formula & system & functional & remark & result \\
\hline
Cl at an interstitial site in amorphous In-Ga-Zn oxide (In:Ga:Zn = 4:1:1 at. ratio) & at a site where it rests at charge -1 as a chloride ion, with Cl bonded to Zn at 2.43 Å, In at 2.49 Å, In at 2.70 Å, In at 2.97 Å, Fermi level at the conduction band minimum, against ½Cl2 & HSE06 & a learned potential made the glass; not checked against measurements; one site in one model & defect formation energy E^f[X^q] for q = -1 0.04 eV \\
Cl on O's site in amorphous InGaZnO4 of low density (5.24 g/cm³) & at an O site originally bonded to Ga at 1.84 Å, Ga at 1.84 Å, Zn at 2.04 Å, Fermi level at the conduction band minimum, against ½Cl2 and ½O2 & HSE06 (relaxed in HSE06) & a learned potential made the glass; not checked against measurements; one site in one model & defect formation energy E^f[X^q] for q = +1 1.95 eV; defect formation energy E^f[X^q] for q = -1 3.36 eV \\
HCO adsorbed on the Al-terminated θ-CuAl$_{2}$(001) surface & - & rev-vdW-DF2 & this method missed its lab check & formation energy relative to CH$_{4}$(g), H$_{2}$O(g) and H$_{2}$(g) 0.56 eV \\
Ru(0001) with adsorbed Ru(C$_{2}$H$_{5}$)(CO) & - & rev-vdW-DF2 & this method missed its lab check; some starts fell apart, so it may be short-lived & formation energy w.r.t. Ru(s) + CH$_{4}$(g) + H$_{2}$O(g) + H$_{2}$(g) 2.80 eV \\
F at an interstitial site in amorphous In-Ga-Zn oxide (In:Ga:Zn = 2:1:1 at. ratio) & at a site where it rests at charge -1 as a fluoride ion, with F bonded to In at 2.17 Å, Zn at 2.46 Å, In at 2.48 Å, In at 2.56 Å, Fermi level at the conduction band minimum, against ½F2 & DD-PBE0 & a learned potential made the glass; not checked against measurements; one site in one model & defect formation energy E^f[X^q] for q = -1 -3.46 eV \\
NH adsorbed on Al-terminated γ-TiAl(110) & - & RPBE//rev-vdW-DF2 & the same calculation in rev-vdW-DF2 missed its lab check & formation energy relative to NH$_{3}$(g) and H$_{2}$(g) -0.51 eV \\
N$_{2}$ as a molecular interstitial in an amorphous oxide with cation composition In:Ga = 3:1 & at a site beside a void where it rests at charge 0 as an N2 molecule, with N bonded to In at 2.60 Å, and N bonded to In at 2.49 Å, Fermi level at the conduction band minimum, against N2 gas & DD-PBE0 & a learned potential made the glass; not checked against measurements; without dispersion; one site in one model & defect formation energy E^f[X^q] for q = 0 2.06 eV \\
tailed-C7 adsorbed on Ir(211) & tailed-C7: a ring of six bare carbon atoms with a seventh on it & r²SCAN+rVV10//rev-vdW-DF2 & the same calculation in rev-vdW-DF2 missed its lab check & formation energy relative to CH$_{4}$(g) and H$_{2}$(g) 12.48 eV \\